Simulation summary

Compound & Case & Functional & Remark & Result \\
\hline
alpha-quartz SiO$_{2}$ & fluorine–boron complex (F$_{\mathrm{O}}$–B$_{\mathrm{Si}}$), charge 0, C1 symmetry, local vibrational mode: the 2nd highest of 5 & r²SCAN & its lab check passed, but had no case like this & harmonic wavenumber 1334 cm-1; harmonic wavenumber (¹⁰B in place of ¹¹B at the defect's B) 1371 cm-1 \\
H-terminated Si(100)-(2×1) (one H per dimer atom) & band of the skeletal bend at N bonded to two C and Si (mixed with the motion of the slab's own bonds; one mode per cell) at the reacting site after the step Si-H* + Hf(NEtMe)4 → Si-NEtMe* + HfH(NEtMe)3, 1.2 nm² cell & PBEsol & the product may have lower forms; less sure, as it couples to atoms that were held & harmonic wavenumber 422 cm-1 \\